Simulation summary

We ran HSE06 on r²SCAN geometries on an O atom (bonded to 1 In, 1 Ga and 2 Zn; to 1 In, 1 Ga and 1 Zn without the defect; 3.44 Å from the defect) at an O vacancy (charge 0; the missing O was bonded to 3 In and 1 Zn; nearest metals Zn at 1.6 Å, In at 2.0 Å, In at 2.3 Å, In at 2.5 Å and Zn at 3.0 Å) in am-InGaZnO4 (remark: such values missed their lab check; a learned potential made the glass) and found that its quadrupole coupling C_Q of ¹⁷O is 3.30 MHz. We ran rev-vdW-DF2 on the reaction Mo(OH)* → Mo* + OH* on Si-terminated Mo3Si(110) and found that its Mo-O distance in the transition state (breaking bond) is 3.62 Å, its magnitude of the transition state's imaginary frequency (rigid slab) is 85 cm-1, its net Bader charge on the adsorbate in the transition state is -0.65 e and its zero-point correction to the forward barrier is 0.02 eV. We ran DD-PBE0 on r²SCAN+rVV10 geometries on rutile TiO2 (P21/c film, (101) orientation, in-plane lattice interpolated 50% from unstrained toward IrO2) (remark: not checked against measurements) and found that its computed band gap is 3.0 eV. When the gas-phase reaction VOF3 → VOF2 + F is calculated with a collision-limit estimate on PBE0-D3(BJ) (remark: not checked against measurements), the log10 of an upper bound on the high-pressure rate constant in s⁻¹ (200 °C) is -33.6, the log10 of an upper bound on the high-pressure rate constant in s⁻¹ (300 °C) is -24.7 and the log10 of an upper bound on the high-pressure rate constant in s⁻¹ (400 °C) is -18.4. When N-site Pd substitutional in a freestanding hexagonal BN sheet is calculated with HSE06 (remark: a hybrid suits the metal reservoir poorly; not checked against measurements), the formation energy when neutral (from fcc Pd and N2 gas) is 6.84 eV. We ran r²SCAN+rVV10 on the etch step (*Ge)(*GeCl)(*Si)SiCl + HCl(g) → (*Ge)(*GeCl)SiCl2 + *SiH (HCl breaking the Si-Si back bond) on Si0.5Ge0.5(100)-(2×1) with its dimer atoms each bearing one Cl (1.22 nm² surface cell) (remark: not checked against measurements; one random arrangement of the alloy) and found that its adsorption energy before reaction (negative if bound) is -0.17 eV and its reaction energy (from the separated reactants to the product) is -0.10 eV. When monolayer NbOI2 in the NbOI2-type structure (with -2% biaxial strain applied, after relaxing an initially polar structure) is calculated with r²SCAN+rVV10 (remark: not checked against measurements; it has no polar well), the Nb-O distance (Nb with 6 neighbors) is 1.91 Å, the shortest Nb-I distance (Nb with 6 neighbors) is 2.78 Å and the longest Nb-I distance (Nb with 6 neighbors) is 2.88 Å. When the reaction Ru(Me-amd)(CO)2* → Ru(CO)2* + Me-amd* on Ru(10-15) (Me-amd: N,N'-dimethylacetamidinate) is calculated with optB88-vdW//rev-vdW-DF2 (remark: the same calculation in rev-vdW-DF2 missed its lab check), the activation barrier from the adsorbed reactant is 0.16 eV.